Calculated properties

WAg4O4(001) (I4/mmm, #139), d_slab = 7.3 Å / DFT-r2SCAN / ionization energy: 5.04 eV
AlGa2P3(010) (Imm2, #44), d_slab = 17.5 Å / DFT (LDA) / ionization energy: 5.61 eV
BaCa2As2 (Cmc21), (100) surface, 4.6 Å film / WC / ionization energy: 2.64 eV
ordered In0.5Al0.5N(11-20) (R3m, #160), d_slab = 9.9 Å / DFT-r2SCAN / ionization energy: 5.30 eV
arsenopyrite (iron arsenic sulfide), (010) slab, d_slab = 5.6 Å / DFT-PBEsol (remark: doubtful) / ionization energy: 5.01 eV
WSSe (P-3m1, #164), isolated sheet, 2-layer / optB88-vdW / ionization energy: 4.75 eV
CrAgSeTe(11-20) (R3m, #160), d_slab = 4.3 Å / DFT-PBEsol / ionization energy: 5.27 eV
wurtzite cadmium oxide(10-10), d_slab = 12.6 Å / PBE+D3(BJ) / ionization energy: 5.55 eV
ordered Cd0.2Hg0.8S(11-20) (R3m, #160), d_slab = 8.3 Å / DFT-PBEsol / ionization energy: 5.61 eV
ordered SnS1.5Se0.5 (Cm, #8), isolated sheet, 1 ML / rev-vdW-DF2 (remark: doubtful) / ionization energy: 6.41 eV
1T-platinum diselenide, isolated sheet, 1 ML / rev-vdW-DF2 / ionization energy: 5.68 eV
ordered BiBr0.5I2.5, isolated sheet / DFT-PBEsol (remark: doubtful) / ionization energy: 6.58 eV
Zn2STe (P3m1), (11-20) surface, 4.0 Å film / HSE06@PBE / ionization energy: 6.51 eV
CdPbSeTe(11-20) (R3m, #160), d_slab = 8.5 Å / DFT-PBEsol / ionization energy: 4.69 eV
ordered Ga0.5Al1.5O3(11-20) (R-3, #148), d_slab = 9.7 Å / DFT-PBE / ionization energy: 7.38 eV
ordered Hg0.25Zn0.75S(010) (Cm, #8), d_slab = 5.8 Å / LAK / ionization energy: 6.36 eV